- SnSr₂O₄ (P4₂/ncm): GAM (remark: doubtful: it includes the strain energy of another functional's geometry) formation energy per atom -2.10 eV/atom
- ZrCaO₃ (Cmcm), (010)-oriented surface, d_slab = 15.5 Å: PBEsol calculated direct gap E_g,dir 1.824 eV
- AlCuSe₂ (P4₂/m), (101)-oriented surface, d_slab = 8.3 Å: GW (G₀W₀@PBEsol) calculated bandgap 3.81 eV [expt.: bulk AlCuSe2 (I-42d): band gap = 2.67 eV (direct)]
- AlCuNb (I4mm), (100)-oriented surface, d_slab = 7.2 Å: r2SCAN average distance from each atom to its closest neighbor 2.542 Å, separation of the film's two opposite outermost atomic planes 5.686 Å, shortest interatomic contact 2.441 Å